{"formula": "LiSeSbS", "sg": "Pm", "xc": "PET-OMAD-S (machine-learned potential)", "lowest zone-centre optic mode frequency (negative when imaginary) [cm^-1]": 59.87}
{"formula": "β-zirconium monosilicide", "case": "+2.4% uniaxial deformation along [010], cell otherwise fixed", "xc": "DFT (r2SCAN)", "lowest zone-centre optic mode frequency (negative when imaginary) [cm^-1]": 156.7}
{"formula": "Ge4SiC3", "sg": "No. 156", "xc": "DFT (r2SCAN)", "lowest zone-centre optic mode frequency (negative when imaginary) [cm^-1]": 50.69}
{"formula": "PbHgCuAgTe4", "sg": "No. 82", "xc": "PET-OMat-S (machine-learned potential)", "lowest zone-centre optic mode frequency (negative when imaginary) [cm^-1]": 30.60}
{"formula": "PdSrSb", "sg": "No. 187", "xc": "PET-OMAD-S (machine-learned potential)", "lowest zone-centre optic mode frequency (negative when imaginary) [cm^-1]": 71.91}
{"formula": "Cu2Te2S", "sg": "C2/m", "xc": "DFT (r2SCAN)", "lowest zone-centre optic mode frequency (negative when imaginary) [cm^-1]": 44.19}
{"formula": "cubic Laves phase Cr2Ta", "case": "(111)-plane biaxial strain: +2.25%", "xc": "DFT (r2SCAN)", "lowest zone-centre optic mode frequency (negative when imaginary) [cm^-1]": 145.7}
{"formula": "MgHfIrAl", "sg": "F-43m", "xc": "DFT-PBEsol", "lowest zone-centre optic mode frequency (negative when imaginary) [cm^-1]": 114.3}
{"formula": "AlYF6", "sg": "No. 225", "case": "same cell size and shape as YGaF6", "xc": "DFT-PBEsol", "lowest zone-centre optic mode frequency (negative when imaginary) [cm^-1]": 85.27, "mean electronic dielectric constant ε_∞": 1.960, "directionally averaged long-wavelength refractive index": 1.400, "optical anisotropy Δn (n_e − n_o)": 0.000}
{"formula": "NiFe2Re", "sg": "No. 123", "case": "at 2.5 GPa", "xc": "DFT-PBEsol", "remark": "doubtful: it relaxed to a cell whose proportions differ from the given one's by over 8%", "lowest zone-centre optic mode frequency (negative when imaginary) [cm^-1]": 109.7}
{"formula": "Al4NP2Bi", "sg": "Pmm2", "case": "on the lattice of Ga4NP2Bi", "xc": "PET-OMAD-S (machine-learned potential)", "lowest zone-centre optic mode frequency (negative when imaginary) [cm^-1]": 59.75}
{"formula": "AuNbTiHf", "sg": "No. 99", "xc": "hybrid DFT (HSE06)", "lowest zone-centre optic mode frequency (negative when imaginary) [cm^-1]": 100.2}
{"formula": "PdLu", "sg": "No. 63", "case": "same cell size and shape as YPd", "xc": "DFT-PBEsol", "lowest zone-centre optic mode frequency (negative when imaginary) [cm^-1]": 81.97}
{"formula": "Al4NbLu", "sg": "No. 216", "xc": "rev-vdW-DF2", "lowest zone-centre optic mode frequency (negative when imaginary) [cm^-1]": 124.4}
{"formula": "aluminum niobate (AlNbO4)", "sg": "No. 30", "xc": "hybrid DFT (HSE06)", "lowest zone-centre optic mode frequency (negative when imaginary) [cm^-1]": 148.9}
{"formula": "CaCu2SiSe4", "sg": "No. 121", "xc": "DFT (r2SCAN)", "lowest zone-centre optic mode frequency (negative when imaginary) [cm^-1]": 38.89}